| Formula | Space group | System | Method | Total magnetization of the cell [Bohr magnetons] | Largest atomic spin magnetic moment [Bohr magnetons] |
|---|---|---|---|---|---|
| SnGeO4 | Cmmm | P substituting for O (next to 1 Ge and 2 Sn), 1 in 16 | GGA-PBEsol | 1 | 0.312 |